DFT results

r2SCAN predicts that a Zn atom (bonded to 4 O; 3.92 Å from the defect) at interstitial H (charge +1; as a hydroxyl; nearest metals Ga at 2.4 Å, In at 2.7 Å, Zn at 2.9 Å, In at 2.9 Å and Zn at 3.2 Å) in low-density a-InGaZnO₄ (ρ = 4.75 g/cm³) (remark: such values missed their lab check; a learned potential made the glass) has a ⁶⁷Zn C_Q of 42.7 MHz and a quadrupole asymmetry parameter η of 0.39.